Ge3Si3N8 in Cc (at 20 GPa) was studied in DFT-r2SCAN, where its calculated band gap equals 4.8 eV.
Within MACE-MPA-0 (machine-learned potential), ScPb2TaO6 (scandium lead tantalum oxide) in Pmm2 (+1% axial strain in the [001] direction) is found to have a volume of 14 Å³/atom.
Within PET-MAD-S 1.6 (machine-learned potential), W2CoPtP2 (tungsten cobalt platinum phosphide) in Pmn21 is found to have a volume of 13 Å³/atom.
Within MACE-MPA-0 (machine-learned potential), SeSn5Te4 in R-3m (biaxial ε_∥ = -0.5%, (0001) plane) is found to have a volume of 31 Å³/atom.
Within DFT-PBE, sinoite (disilicon dinitride oxide) is found to have an electron effective mass of 0.45 m_e.
Y2InGaO6 (yttrium indium gallium oxide) in P-6m2 (at p = 3 GPa) was studied in DFT-PBE, where its volume equals 13 Å³/atom.
Zr2TaCo2Si3 (zirconium tantalum cobalt silicide) in Cmc21 (biaxial ε_∥ = -1.6%, (001) plane) was studied in DFT-r2SCAN, where its density of states within about 0.4 eV of the Fermi level equals 0.599 states/eV per atom.
A sheet of PbS was studied in DFT (LDA), where its electron affinity equals 3.1 eV.